Computed values

α-cristobalite SiO2(101) slab bearing 4.9 single silanols (≡Si-OH) per square nanometer of surface, band of the Hf-O stretch of OH bonded to Hf (mixed with the motion of the slab's own bonds; Hf-O stretch of O bonded to Hf and Si; 2 modes per cell) at the reacting site after the step O-HfI3* + H2O → O-HfI2(OH)* + HI (earlier: HfI4 binds at O-H and loses I as HI), 1.6 nm² supercell; GGA-PBEsol (remark: such values missed their lab check in r2SCAN+rVV10; the product may have lower forms; less sure, as it couples to atoms that were held); harmonic vibrational frequency (intensity-weighted average) 577 cm⁻¹